Task: estimate the GGA-PBEsol result for Ti₃Zr (space group Cmmm) (remark: doubtful).
Answer: resistivity at 300 K 52 μΩ cm

Task: estimate the r²SCAN result for Nb₃VZn₂C₂ (space group P3m1) (remark: doubtful).
Answer: resistivity at 300 K 81 μΩ cm